Calculated properties

near-interface Si dangling bond with two Si and one O back-bonds at SiO2 on Si-strained Si0.75Ge0.25(001), 0.7 Å into the Si0.75Ge0.25 from interface 2, total charge 0, reaction: Si• + HF → Si-F + H
functional: r²SCAN+rVV10
remark: one path at one site in one model; the released atom ends up bonded, not free; not checked against measurements
EIS relative to neutral DB + HF(g): 0.11 eV
energy at the top of the minimum-energy path relative to the unreacted neutral dangling bond and isolated HF: 0.87 eV
ΔEFS vs. DB⁰ + HF(g): -0.80 eV
reaction energy from isolated reactants to isolated products: 0.08 eV